Computed values

DFT-HSE06 predicts that Ga on Ti's site in amorphous SrTiO3 (mean over sites) (remark: this method failed its lab check; a learned potential made the glass; the carrier often lies away from the defect) has a (−/2−) CTL above the VBM of 4.19 eV, a (−/2−) CTL below the CBM of 0.62 eV, a (2−/3−) CTL above the VBM of 4.60 eV and a (2−/3−) CTL below the CBM of 0.21 eV.
r²SCAN+rVV10 predicts that melt-quenched amorphous 74SiO₂–26TeO₂ (mol%) (remark: a learned potential made the glass) has a harmonic specific heat at 500 K of 0.706 J/(g K) and a harmonic specific heat at 600 K of 0.746 J/(g K).
DFT-r2SCAN gives amorphous Ge29Te61Se10 (remark: a learned potential made the glass) a DC dielectric constant of 20.232.
r²SCAN+rVV10 predicts that melt-quenched amorphous Ge₂₃Se₆₈Te₉ (remark: a learned potential made the glass; this method failed its lab check; its conductivities tend to be low) has a κ_AF at 100 K of 0.118 W/mK, a κ_AF at 150 K of 0.125 W/mK, a κ_AF at 200 K of 0.128 W/mK, a κ_AF at 250 K of 0.130 W/mK, a κ_AF at 400 K of 0.132 W/mK and a κ_AF at 500 K of 0.132 W/mK.
r²SCAN+rVV10 gives amorphous Hf57Si35Sr8 oxide (remark: a learned potential made the glass) a Cahill–Pohl κ_min at room temperature of 0.88 W/mK, a high-temperature amorphous limit of thermal conductivity (Cahill–Pohl) of 0.97 W/mK, a longitudinal sound velocity of 4.68 km/s and a S-wave velocity of 2.51 km/s.
DFT-r2SCAN gives a-Zr₅₅Cu₃₀Al₁₀Ni₅ (remark: a learned potential made the glass) a ρ of 6.78 g cm⁻³.
r²SCAN+rVV10 gives melt-quenched amorphous Ge₁₃Se₅₇S₃₀ (remark: a learned potential made the glass) a ρ of 3.58 g cm⁻³.
r²SCAN+rVV10 gives melt-quenched amorphous Hf₀.₇₄La₀.₂₆O₁.₂₀₃N₀.₄₄₅ (remark: a learned potential made the glass) a harmonic specific heat at 500 K of 0.308 J/(g K) and a harmonic specific heat at 600 K of 0.317 J/(g K).